First-principles data

gas-phase dissociation MoO2Cl2(py)⁺ (rearranged) → MoO2Cl2 + pyridine⁺, py: pyridine by ωB97M-V//ωB97X-D3(BJ) (remark: not checked against measurements) → dissociation energy at 0 K 0.74 eV
unimolecular decomposition LaF⁻ → La⁻ + F in vacuum by ωB97M-V//ωB97X-D3(BJ) (remark: not checked against measurements; an atom's spin-orbit lowering may be too small) → dissociation energy at 0 K 7.08 eV